monoclinic Rb2H2Se in C2/c, #15 was studied in LDA, where its V/N equals 23.4 Å³ per atom.

Within PBEsol, wurtzite beryllium sulphide in P6_3mc, #186 (at 16 GPa) is found to have a V/N of 12.4 Å³ per atom.

Pt2AuZn3 in P4/mmm was studied in PBEsol, where its V/N equals 14.4 Å³ per atom.

rhombohedral CsClF6 in R-3, #148 (+0.8% (0001) biaxial strain) was studied in optB88-vdW, where its V/N equals 16.9 Å³ per atom.

rhombohedral ZnSb2S in R3m, #160 was studied in LDA, where its V/N equals 25.8 Å³ per atom.

Y3Sc2InN6 in C2/m was studied in MACE-MPA-0 (machine-learned potential), where its V/N equals 13.4 Å³ per atom.

Within PBEsol, monoclinic Y2Cu3In in Cm, #8 is found to have a V/N of 18.9 Å³ per atom.

FeGeN2 in P63/mmc was studied in r2SCAN, where its V/N equals 10.2 Å³ per atom.

orthorhombic Y3GaO6 in Cmc2_1, #36 (at 4 GPa) was studied in r2SCAN, where its V/N equals 12.9 Å³ per atom.

Within HSE06, orthorhombic Sr2CdSb2 in Cmc2_1, #36 is found to have a V/N of 34.1 Å³ per atom.

Zn2SiGeSe6 in R3 (+1.5% uniaxial strain along [0001]) was studied in LDA, where its V/N equals 21.4 Å³ per atom.

Within HSE06, tetragonal V2Sn in I4/mmm, #139 (-1% (100) biaxial strain) is found to have a V/N of 15.3 Å³ per atom.

Within r2SCAN, HgAg2SiS4 in I-42m is found to have a V/N of 22.4 Å³ per atom.

orthorhombic SnHgSeTe in Pmc2_1, #26 was studied in SCAN+rVV10, where its V/N equals 27.8 Å³ per atom.

monoclinic Ga3AlAs4 in Cm, #8 was studied in r2SCAN, where its V/N equals 23.2 Å³ per atom.

tetragonal Cu2ZnBr4 in I-42m, #121 was studied in MACE-MPA-0+D3(BJ) (machine-learned potential), where its V/N equals 24.7 Å³ per atom.